Computed values

With HISS, we obtain for Mo2SSe2Te [No. 187] a calculated widest gap near the Fermi level of 0.522 eV and a calculated gap between filled and empty levels of 0.522 eV.
Calculations on a (100)-oriented surface of ScGeO [No. 129] (9.2 Å thick film) with mBEEF (remark: doubtful: it includes the strain energy of another functional's geometry) yield a surface energy of 1.04 J/m².